compound  symmetry  case  theory  remark  result  measured
tetragonal ordered Ti0.5Zr0.5C  P4/mmm  (1 1 0) face, 6.8 Å thick film  PW91  -  density of states within about 0.2 eV of the Fermi level 0.267 states/eV per atom  -
Co  -  (111)-oriented slab, ~8 Å thick  DFT-PBE  -  density of states within about 0.2 eV of the Fermi level 0.742 states/eV per atom; spin polarisation near the Fermi level -59.72 %; largest spin moment on one atom 1.734 μB  -
orthorhombic Si2CGe  Pmc2_1  (1 1 0) face, 15.1 Å thick film  PBE+D3  doubtful: it includes the strain energy of another functional's geometry  surface energy 0.7 J/m2  -
indium nitride (InN)  -  (11-20)-oriented slab, ~7 Å thick, outermost In replaced by Sc  DFT-PBEsol  -  electron affinity 2.4 eV  -
wurtzite AlP  -  (10-10) face, 16.7 Å thick film  AM05  -  electron affinity 3.7 eV  -
orthorhombic hafnium titanium nitride (HfTiN)  Cmmm  -  DFT-PBE  -  volume 14 Å³/atom  -
orthorhombic titanium niobium silicide (TiNbSi4)  F222  -  DFT-PBE  -  volume 14 Å³/atom  -
rhombohedral Cu2SeBr  R3m  (11-20) face, 5.8 Å thick film  rSCAN  -  density of states within about 0.2 eV of the Fermi level 0.941 states/eV per atom  -
intermetallic RuCo2  -  (100)-oriented slab, approximately 9 Å in thickness, {10-12}-oriented in the parent hexagonal frame, iridium in place of the outermost cobalt  DFT-PBEsol  -  mean distance to the nearest neighbour 2.456 Å; height between the outermost atoms 7.891 Å; distance from a replaced site to the nearest atom of the rest of the film 2.471 Å  -
trigonal titanium molybdenum nitride (TiMoN2)  P-3m1  (10-10) face, 5.0 Å thick film  vdW-DF-cx  -  density of states within about 0.2 eV of the Fermi level 0.533 states/eV per atom  -
zincblende GaN  F-43m  -  DFT-PBEsol  -  lattice constant a 4.499 Å; density 6.107 g/cm³; mean distance to the nearest neighbour 1.948 Å; mean distance from Ga to its 4 nearest neighbours 1.948 Å  a = 4.52 Å (3C, 298 K), density = 6.095 g/cm³ (zincblende)
triclinic B11SiAs2  P1  distant pair  PET-MAD-S 1.6+D3(BJ) (machine-learned potential)  doubtful: the cells may differ in a second way, such as a distortion that only some of them made, so their differences needn't come from the stated change  interaction energy of the pair (negative for attraction) 1.577 eV  -